Compound; Space group; System; Functional; Density of states within about 0.2 eV of the Fermi energy [states/eV per atom]
monoclinic Pt2GeSi; P2_1/m; (010) face, 7.3 Å slab; PBEsol; 0.374